Simulation summary

1. MoCrRu4ZnAl (P4/mmm): PBEsol elastic shear modulus 115 GPa, Young's modulus 300 GPa
2. GeSiS4 (I-4): r2SCAN elastic shear modulus 19 GPa, Young's modulus 46 GPa
3. Ga₄GeSb₂Se (#121): r²SCAN+rVV10 elastic shear modulus 35 GPa, Young's modulus 87 GPa
4. FeAl2 (Fddd), no spin: r2SCAN elastic shear modulus 100 GPa, Young's modulus 249 GPa
5. Mn3Ni (I4/mmm): r2SCAN elastic shear modulus 70 GPa, Young's modulus 174 GPa
6. ScFe₃Rh₄ (#229): r2SCAN elastic shear modulus 76 GPa, Young's modulus 202 GPa
7. rock-salt chromium mononitride: r2SCAN elastic shear modulus 193 GPa, Young's modulus 467 GPa [expt.: Young's modulus = 400 GPa (298 K)]
8. CoFe₃In₃HfO₁₂ (#186): r²SCAN+U elastic shear modulus 69 GPa, Young's modulus 185 GPa
9. KCuNiF₆ (#62): r²SCAN+U elastic shear modulus 32 GPa, Young's modulus 72 GPa
10. Co₂GeS₄ (#62): r2SCAN elastic shear modulus 37 GPa, Young's modulus 98 GPa
11. Y₂Fe₃RhGe₄ (#115): r2SCAN elastic shear modulus 47 GPa, Young's modulus 125 GPa
12. Fe₂O₃·5H₂O (#5): r²SCAN+U+rVV10 elastic shear modulus 15 GPa, Young's modulus 39 GPa
13. Ir(OH)3 (P212121): r2SCAN elastic shear modulus 52 GPa, Young's modulus 134 GPa
14. MnCoAl (#63): r2SCAN elastic shear modulus 98 GPa, Young's modulus 239 GPa
15. Li₃NbTe₄ (#215): r2SCAN elastic shear modulus 4 GPa, Young's modulus 10 GPa
16. CsCuFe₂Se₃S (#7): r2SCAN elastic shear modulus 12 GPa, Young's modulus 31 GPa